Calculated properties

When Mg on Si's site near Si on Co's site in CoSi₂ [Fm-3m, No. 225] is calculated with DFT-r2SCAN, the distance from the Mg defect atom to the nearest Si site of the perfect lattice is 0.09 angstrom.